Within r²SCAN+rVV10, (Li, Nb)-codoped w-GaN with Li on 12.5% and Nb on 12.5% of cation sites (σ = 0, Ga36Li6Nb6N48 SQS (one configuration), lowest path found for P reversal of 48 f.u., no constraint on the path) (remark: not checked against measurements; the saddle is unconfirmed) is found to have a ferroelectric switching barrier of 68.1 meV per formula unit.
Within r2SCAN meta-GGA, a Ga atom (bonded to 4 O; 3.39 Å from the defect) at interstitial H (charge +1; as a hydroxyl; nearest metals Zn at 2.4 Å, Ga at 2.5 Å, In at 2.7 Å, Zn at 2.8 Å and Ga at 3.1 Å) in amorphous In-Ga-Zn oxide (In:Ga:Zn = 2:1:1) (remark: not checked against measurements; a learned potential made the glass; without the cell's charged background, about 0.2 eV higher per unit of positive charge; with the core hole its sign may differ) is found to have a ΔEB(Ga 1s, initial state) with respect to the pristine-film Ga average of -0.02 eV and a Ga 1s binding energy shift in the initial-state approximation, relative to the same atom without the defect of 0.02 eV.
Within r2SCAN meta-GGA, Mn on Cu's site next to a vacancy of Cu in Cu in Fm-3m (in the lowest form on its migration path) (remark: a rival form or path lies close; the same calculation in PBEsol missed its lab check) is found to have an algebraically smallest eigenvalue of Pij, the elastic dipole tensor (positive if the crystal expands) of -1.6 eV, a P2, elastic dipole tensor eigenvalue with P1 ≤ P2 ≤ P3 (positive for expansion) of -0.2 eV and an elastic dipole tensor, max. principal value (> 0 for expansion) of 0.6 eV.
A Ga atom (bonded to 6 O at 1.92 to 2.32 Å) in amorphous In-Ga-O with In:Ga = 1:5 (defect-free quenched configuration #2) was studied in LAK on r²SCAN geometries (remark: such values missed their lab check; a learned potential made the glass), where its ⁷¹Ga quadrupole coupling constant (C_Q) equals -9.6 MHz.
Tricarbonyl(trimethylenemethane)ruthenium adsorbed on a full inhibitor layer of HCOOH (bound by HCOOH → CHO2* + ½ H2; 5.6 per nm²), less one molecule per cell, on bare TiN(100) (1.78 nm² cell) was studied in transition-state theory on optB88-vdW//r²SCAN+rVV10 (remark: not checked against measurements; with estimated vibrations), where its Arrhenius parameter Ea of molecular desorption at 250 °C equals 1.10 eV, its decadic logarithm of the molecular desorption rate constant in s⁻¹ at 150 °C equals 6.2, its decadic logarithm of the molecular desorption rate constant in s⁻¹ at 250 °C equals 8.7 and its decadic logarithm of the molecular desorption rate constant in s⁻¹ at 350 °C equals 10.4.
Within LAK on r²SCAN geometries, an O atom (bonded to 2 Ga and 2 Zn at 1.95 to 2.02 Å) in amorphous In-Ga-Zn oxide (In:Ga:Zn = 1:4:1) (defect-free, quenched sample 2) (remark: such values missed their lab check; a learned potential made the glass) is found to have a ¹⁷O C_Q of 3.01 MHz.
the aqueous cleavage of the Si-O bond of SiF3-OGe(OH)3 (a cluster model of SiGe's oxide) by water (helped by H3PO4) (3 further explicit waters, etchant at 1 mol/L, associative path) was studied in ωB97M-V/SMD//B3LYP-D4 (remark: this method missed its lab check), where its Gibbs energy of activation at 25 °C taken as the largest increase from the reactants or any preceding minimum equals 41.3 kJ mol⁻¹, its lg(k/s⁻¹) per bond from Eyring theory at 25 °C and c(etchant) = 1 mol/L equals 5.6 and its per-bond log_10(k_TST/L mol⁻¹ s⁻¹) at 25 °C in the dilute limit equals 5.6.
H2 adsorbed on methylated amorphous SiO2 (a model of SiOCH), with 2.8 Si-CH3 and 1.4 OH per nm², carrying the product of O-H* + RuCp2 → O-Ru(C5H5)* + CpH (in-plane cell area 1.45 nm²) was studied in HSE06-D3(BJ)//r²SCAN+rVV10 (remark: not checked against measurements; one patch of a glass that a learned potential made; the slab may have a lower form), where its ΔE_ads for the molecularly adsorbed state (negative = stable) equals -0.51 eV.
Within harmonic transition-state theory on r²SCAN+rVV10//rev-vdW-DF2, the reaction SiHCH3* → SiCH3* + H* on Si-terminated CoSi2(111) (remark: the same calculation in rev-vdW-DF2 missed its lab check on barriers; the barrier may be too low, as DFT didn't follow the whole path) is found to have a log10 of the forward rate constant in s⁻¹ at 200 °C of 4.4, a log10 of the forward rate constant in s⁻¹ at 300 °C of 5.8, a log10 of the forward rate constant in s⁻¹ at 400 °C of 6.9 and a common logarithm of the rate constant of the back reaction in s⁻¹ per site, at 300 °C and unit coverages of 1.4.
Within r²SCAN + SOC + Boltzmann transport, tetragonal BiLi in P4/mmm, #123 (remark: the same calculation in r2SCAN missed its lab check) is found to have a ρa(295 K), phonon-limited of 15.1 μΩ-cm, a ρph along the c axis at 295 K of 40.3 μΩ-cm and a direction-averaged phonon-limited resistivity at 295 K of 19.1 μΩ-cm.
Within GGA-PBEsol, cluster of 5 Au atoms on Ir(111) (without surface reaction) (remark: the same calculation in r2SCAN+rVV10 missed its lab check) is found to have an energy of the heaped or upright form less the flat-lying form of 0.32 eV.
Within LC-ωPBE-D3(BJ)/SMD//B3LYP-D4, OH⁻ attack on a GeCl(OH)2-OGeH3 cluster representing GeO2 with Ge–O bond rupture in aqueous medium (extra explicit waters: 3, etchant: 1 M, mechanism: associative) (remark: this method missed its lab check) is found to have a Gibbs energy change ΔG for forming the prereaction complex from the separated reactants at 25 °C of -9.6 kJ mol⁻¹, a first transition-state Gibbs energy referenced to infinitely separated reactants (germanium–oxygen bond formation and 2 hydrogen transfers, 25 °C) of 23.7 kJ mol⁻¹, a relative Gibbs energy of intermediate 1 (adduct, 25 °C, separated reactants = 0) of -36.4 kJ mol⁻¹, a ΔG(TS2, 2 H transfers) vs. separated reactants at 25 °C of 18.1 kJ mol⁻¹, a ΔG(separated reactants → adduct Int2) at 25 °C of 14.5 kJ mol⁻¹ and a ΔG‡ for Ge-O bond cleavage via TS3 measured from the separated reactants at 25 °C of 22.0 kJ mol⁻¹.
Within DFT-LDA, layered hexagonal (held flat) AlN with Zr on 12.5% of the cation sites and compensating vacancies on 4.17% of the cation sites (stress-free, one quasi-random Al40Zr6N48 cell) (remark: not checked against measurements) is found to have a cell length a of 3.336 Å and a cell parameter c of 4.205 Å.
Within BEEF-vdW on rev-vdW-DF2 geometries, an ordered monolayer of the thiol C11H24OS (R-SH → RS* + ½ H2, R = 11-hydroxyundecyl) on (110) face of bare molybdenum (areal density 4.09 nm⁻², 2-molecule supercell) (remark: not checked against measurements) is found to have a ΔE_rxn per molecule (vs uncoated surface + gas, negative if favourable) of -2.93 eV and a bare-surface work function Φ0 of 4.80 eV.
planar-constrained hexagonal h-GaN with 50% of the cations replaced by Gd (σ = 0, single SQS configuration, Ga24Gd24N48) was studied in GGA-PBEsol (remark: not checked against measurements), where its cell length a equals 3.690 Å and its cell parameter c equals 4.899 Å.
the gas-phase dissociation Ru(cod)(CO)2⁺ → Ru(CO)2⁺ + cod (cod: 1,5-cyclooctadiene) was studied in ωB97M-V//ωB97X-D3(BJ) (remark: not checked against measurements; far from the other functionals), where its dissociation energy (T = 0 K) equals 3.65 eV.
Within HSE06 on r²SCAN geometries, a Ga atom (bonded to 4 O; 3.33 Å from the defect) at an O vacancy holding one H (charge -1; as H on metal; the missing O was bonded to 2 Ga and 1 Zn; nearest metals Ga at 1.3 Å, Ga at 2.0 Å, Zn at 2.1 Å, Ga at 3.1 Å and Ga at 3.3 Å) in amorphous Ga-Zn-O with Ga:Zn = 2:1 (remark: such values missed their lab check; a learned potential made the glass; metals trap two of the electrons, and in HSE06 such forms are almost never as stable as charge +1) is found to have a ⁷¹Ga quadrupole coupling constant (C_Q) of -18.4 MHz.
Within LC-ωPBE-D3(BJ)/SMD//B3LYP-D4, OH⁻ attack on a Ge(GeH3)(SiH3)(OH)-SiH3 cluster representing SiGe with Ge–Si bond rupture in aqueous medium (extra explicit waters: 3, etchant: 1 M, mechanism: associative) (remark: this method missed its lab check; no saddle was found, so a constrained structure stands in for it) is found to have a ΔG_TS2 relative to the free reactants (Ge-Si breaking, T = 25 °C) of 96.0 kJ mol⁻¹.
non-polar orthorhombic (Pbcn) Hf0.5Zr0.5O2 with Sc on 6.25% of the cation sites and Ta on 6.25% of the cation sites (stress-free, one quasi-random Hf14Zr14Sc2Ta2O64 cell) was studied in GGA-PBEsol (remark: not checked against measurements), where its shortest pseudocubic lattice parameter equals 4.923 Å, its length of the middle pseudocubic axis equals 5.192 Å and its maximum pseudocubic lattice parameter equals 5.696 Å.
a near-interface Si dangling-bond defect backed by one N and two C at nitrided SiO2 on 4H-SiC(11-20) (0.6 Å into the 4H-SiC from interface 1, total charge 0, reaction: Si• + HCl → Si-Cl + H) was studied in LC-ωPBE (remark: one path at one site in one model; not checked against measurements), where its ETS relative to neutral DB + HCl(g) equals 0.99 eV and its reaction energy referenced to isolated reactants, with the products fully separated equals 0.06 eV.
An O atom (bonded to 1 In and 2 Ga at 1.85 to 2.24 Å) in In-Ga-Zn oxide (amorphous, 5:1:3 metal atomic ratio) (defect-free quenched configuration #3) was studied in r²SCAN with semicore states (remark: such values missed their lab check; a learned potential made the glass), where its ¹⁷O C_Q equals -4.79 MHz.
Within ωB97M-V/SMD//B3LYP-D4 with 12 explicit outer waters, [MoF6(H2O)] + F⁻ = [MoF7]⁻ + H2O in water (remark: this method missed its lab check; the method's mean absolute error on like measurements is 1.8 log units) is found to have a base-10 logarithm of the binding constant K at 25 °C of 4.4 and a ΔrG⦵(25 °C) of -24.9 kJ mol⁻¹.
Within CCSD(T)-corrected RPA+rSE//r²SCAN+rVV10, AlMe2Cl on Br-terminated Si(100)-(2×1) with one Br per dimer atom (coverage 0.85 × 10¹⁴ cm⁻², molecular state) (remark: not checked against measurements; counts from the monomer, though the vapour can be largely dimers; at best metastable, as a reacted form is lower in r2SCAN+rVV10) is found to have a binding energy to the surface (negative if bound) of -0.43 eV.
an isolated system of one neutral phosphorus atom and one neutral gallium atom (lowest-lying state found, rV(r)/(Z_1Z_2) in atomic units) was studied in scalar-relativistic r²SCAN (remark: not checked against measurements), where its screening function at r = 1.1 Å equals 0.00699, its screening function at r = 1.2 Å equals 0.00493, its screening function at r = 1.3 Å equals 0.00337, its screening function at r = 1.4 Å equals 0.00218, its screening function at r = 1.5 Å equals 0.00130 and its screening function at r = 1.6 Å equals 0.000655.